First-principles data

Calculations on NaCdCl3 (R-3, #148) with r²SCAN+rVV10 yield a Cd–Cl nearest-neighbor distance of 2.60 Å and a Na–Cl nearest-neighbor distance of 2.72 Å. Calculations on Au2UI8 (P-1, #2) with r²SCAN+rVV10 yield an Au–I nearest-neighbor distance of 2.65 Å and a U–I nearest-neighbor distance of 2.89 Å. With r2SCAN meta-GGA, we obtain for BaNiGa2 (Cmcm, #63) a Ni–Ga nearest-neighbor distance of 2.45 Å and a Ba–Ni nearest-neighbor distance of 3.21 Å. With r2SCAN meta-GGA, we obtain for LiBa3Ir2O9 (P63/mmc) an Ir–O nearest-neighbor distance of 1.89 Å, a Li–O nearest-neighbor distance of 2.11 Å and a Ba–O nearest-neighbor distance of 2.90 Å. Calculations on LaScCu2As4 (P4mm) with r2SCAN meta-GGA yield a Cu–As nearest-neighbor distance of 2.48 Å, a distance between nearest arsenic atoms of 2.75 Å, a Sc–As nearest-neighbor distance of 2.90 Å and a La–As nearest-neighbor distance of 3.03 Å. With r2SCAN meta-GGA, we obtain for Na6PoO6 (R-3, #148) a Po–O nearest-neighbor distance of 2.08 Å and a Na–O nearest-neighbor distance of 2.29 Å. With r²SCAN+rVV10, we obtain for CoVTe2 (Cmce, #64) a distance between nearest cobalt atoms of 2.41 Å, a Co–Te nearest-neighbor distance of 2.50 Å and a Co–V nearest-neighbor distance of 2.58 Å. With r²SCAN+rVV10, we obtain for BNH2Br2 (Cmc21, #36) a N–H nearest-neighbor distance of 1.03 Å, a B–N nearest-neighbor distance of 1.56 Å and a B–Br nearest-neighbor distance of 2.02 Å. With r²SCAN+rVV10, we obtain for BaAg2GeSe2S2 (C2, #5) a Ge–S nearest-neighbor distance of 2.22 Å, a Ge–Se nearest-neighbor distance of 2.36 Å, an Ag–S nearest-neighbor distance of 2.49 Å and a Ba–S nearest-neighbor distance of 3.30 Å. Calculations on RbMnPaS3 (Cmcm, #63) with r²SCAN+rVV10 yield a Mn–S nearest-neighbor distance of 2.37 Å, a Pa–S nearest-neighbor distance of 2.72 Å and a Rb–S nearest-neighbor distance of 3.32 Å. Calculations on U2SbO2 (I4/mmm, #139) with r2SCAN meta-GGA yield a U–O nearest-neighbor distance of 2.34 Å and a U–Sb nearest-neighbor distance of 3.36 Å. Calculations on K2Cr3S6 (C2/m, #12) with r2SCAN meta-GGA yield a Cr–S nearest-neighbor distance of 2.41 Å and a K–S nearest-neighbor distance of 3.14 Å. Calculations on Sr8MgMn6O20 (P1) with r²SCAN+U yield a Mn–O nearest-neighbor distance of 1.79 Å, a Mg–O nearest-neighbor distance of 1.93 Å and a Sr–O nearest-neighbor distance of 2.33 Å. Calculations on FeNiPd6 (P4/mmm) with r2SCAN meta-GGA yield a Fe–Pd nearest-neighbor distance of 2.71 Å, a distance between nearest palladium atoms of 2.71 Å and a Ni–Pd nearest-neighbor distance of 2.73 Å. With r2SCAN meta-GGA, we obtain for SrAlOsO5 (C2/c) an Al–O nearest-neighbor distance of 1.77 Å, an Os–O nearest-neighbor distance of 1.89 Å and a Sr–O nearest-neighbor distance of 2.51 Å. Calculations on SrFe2Ga9 (P6/mmm, #191) with r2SCAN meta-GGA yield a Fe–Ga nearest-neighbor distance of 2.30 Å and a Sr–Ga nearest-neighbor distance of 3.41 Å.